Simulation summary

## adsorbed H₂ on Mo(110) with preadsorbed Br at 6.2 atoms/nm², lateral cell area: 1.12 nm²
rev-vdW-DF2 results
remark: this method missed its lab check on clean surfaces; it may split as it lands
coverage-induced change in adsorption energy from the clean surface (positive if weaker): 0.08 eV

## elemental silicon-I, Ta substitutional, q = -1, 2 unpaired spins, without phonon-carrier scattering
HSE06 (partly with r²SCAN force constants) + T-matrix and Boltzmann transport results
remark: the same calculation in r2SCAN missed its lab check on dopants that give free carriers; leaves out scattering by the defect's spin or reorientation; rough, as it's largely extrapolated to long waves; from a small supercell, whose images affect the defect strongly
lattice thermal conductivity at 300 K for a defect concentration of 1 × 10²¹ cm⁻³: 16.1 W/m·K